First-principles data

H₂InCl₅ (space group P1)
functional: rev-vdW-DF2
orientationally averaged effective hole mass (harmonic average): 1.748 m_e

Ru₄PtNi (space group Pm), ordered, space group Amm2
functional: PBEsol
average volume per atom: 13.2 Å3/atom

Hf₃B₂N (space group P-3m1)
functional: optPBE-vdW
E_f: -1.00 eV/atom

Hf₃Ta₂Co₂ (space group C2/m), external pressure of 8 GPa
functional: PBEsol
calculated bandgap: 0.00 eV

TiWS2Se2 (space group P-3m1)
functional: r2SCAN+D3(BJ)
average volume per atom: 19.8 Å3/atom

Sr3As2 (space group P-3m1)
functional: TASK
orientationally averaged effective hole mass (harmonic average): 0.490 m_e

CuAlTe2 (space group I-42d), -1.5% uniaxial strain along [001]
functional: PBEsol
calculated minimum direct band gap: 1.141 eV
experiment: unstrained CuAlTe2 (I-42d): band gap 2.06 eV (approximate)

PbVF6 (space group R-3m)
functional: GAM
DOS near EF (about ±0.2 eV): 0.909 states/eV per atom
spin polarization P close to the Fermi level: 100 %
maximum spin magnetic moment on a single atom: 1.056 μ_B

Hf4Zr2FeAs2 (space group Amm2), -3% uniaxial strain along [010]
functional: PBEsol
DOS near EF (about ±0.2 eV): 0.926 states/eV per atom
ΔE vs. the undeformed cell: 9.170 meV/atom
applied uniaxial stress (σ > 0 for tension): -5.066 GPa

MgGeP₂ (space group I-42d), external pressure of 1.5 GPa
functional: r2SCAN
calculated bandgap: 1.68 eV
experiment: MgGeP2 (sphalerite, F-43m) at ambient pressure: band gap 2.0 eV

Nb₄Mn₄Ni₄GaSi₃ (space group P-43m)
functional: PBEsol
density: 8.107 g/cc
mean NN distance: 2.518 Å
unit cell dimension a: 5.855 Å
mean Si-site bond distance (CN = 8): 2.528 Å

ScTiPbN (space group P-3m1), P-3m1 atomic arrangement with 17% mixed pairs
functional: LDA
remark: doubtful: it includes the strain energy of another functional's geometry
E_f: -1.38 eV/atom

AgCu (space group P4/mmm)
functional: PET-OMAD-S (machine-learned potential)
bulk modulus K: 131 GPa

Sc₄CSeS₂ (space group Imma), Imma atomic arrangement with 46% mixed pairs
functional: PBEsol
E_f: -1.63 eV/atom

Ta₇VC₄ (space group Pm)
functional: SCAN
remark: doubtful: it includes the strain energy of another functional's geometry
E_f: -0.60 eV/atom

W3Se2Te4 (space group P-6m2), +2% biaxial strain in the (0001) plane
functional: r2SCAN+rVV10
unit cell dimension a: 3.527 Å
cell parameter along the c axis: 21.39 Å
density: 8.791 g/cc
mean NN distance: 2.678 Å
minimum first-shell distance around Se: 2.587 Å
longest Se–neighbour distance in the first coordination sphere: 2.587 Å

Ti₃NiS₆ (space group R-3)
functional: AM05
DOS near EF (about ±0.2 eV): 0.361 states/eV per atom

Ga₄Al₃P₆As (space group R3m)
functional: r2SCAN
average volume per atom: 20.7 Å3/atom

CClF₃ (space group Cmc2₁), external pressure of 2 GPa
functional: HSE12
calculated bandgap: 9.31 eV

CuV₂O₆ (space group P-1), [001] axis strained uniaxially by -2%
functional: HSE06
magnetic moment per atom: 0.11 μB/atom

Ti₄InPbN₂ (space group P-6m2), (0001) in-plane biaxial strain of -2.4%
functional: r2SCAN-L
average volume per atom: 14.6 Å3/atom

COTe (space group R3m), [11-20] axis strained uniaxially by +2%
functional: HSE06+D3
remark: doubtful: the differences between the cells may be largely numerical noise or rounding
lowest zone-center optical phonon frequency (negative if imaginary): 68.27 cm^-1

InSbSeTe2 (space group R3m), at 2 GPa
functional: r2SCAN+D3(BJ)
median optical transition energy: 2.200 eV

TaFe₂B (space group Cmcm)
functional: HSE06
magnetic moment per atom: 1.18 μB/atom

XeBr₂ (space group I4/mmm)
functional: LDA
remark: doubtful
orientationally averaged effective hole mass (harmonic average): 2.148 m_e

ZrV₂N (space group Cmmm)
functional: PBEsol
density: 6.587 g/cc
mean NN distance: 2.053 Å
unit cell dimension a: 4.532 Å
lattice parameter b: 7.979 Å
cell parameter along the c axis: 2.888 Å
mean V-site bond distance (CN = 2): 1.982 Å

Ca₂ScSbO₆ (space group Fm-3m)
functional: HSE06
density: 4.486 g/cc
mean NN distance: 2.132 Å
unit cell dimension a: 7.978 Å
mean Sb-site bond distance (CN = 6): 1.948 Å

C24H18N6 (space group P-1)
functional: vdW-DF3-opt1
lowest zone-center optical phonon frequency (negative if imaginary): -79.84 cm^-1

CV2 (space group P-3m1), -2.4% uniaxial strain along [0001]
functional: PET-MAD-S 1.6 (machine-learned potential)
ΔE vs. the undeformed cell: 7.882 meV/atom
applied uniaxial stress (σ > 0 for tension): -10.05 GPa

Cd₂PbSiAs₄ (space group I-42m)
functional: r2SCAN
DOS near EF (about ±0.2 eV): 0.174 states/eV per atom

In2TeSe (space group P-6m2), P-6m2 order with 33% unlike pairs
functional: rev-vdW-DF2
calculated bandgap: 0.00 eV

Ag₃ZrSe₄ (space group Fmm2)
functional: PBEsol
DOS near EF (about ±0.4 eV): 0.631 states/eV per atom